{"formula": "one NH3 molecule on free-standing monolayer h-BN with a 16-atom hole (four rings, fused as in pyrene) whose 10 rim atoms each carry one H", "case": "the relaxed defect's two sides differ, and one is called the upper, at the transition state for passing through", "xc": "r2SCAN+rVV10", "d(N–H)_max in the molecule [angstrom]": 1.016, "pore expansion ⟨Δr∥⟩ (mean in-plane displacement of the nearest atoms, positive away from the guest) [angstrom]": -0.01, "maximum displacement of the membrane atoms [angstrom]": 0.18, "ΔE_def of the membrane [eV]": 0.02, "magnetic moment from the integrated net spin density [Bohr magnetons]": 0.00}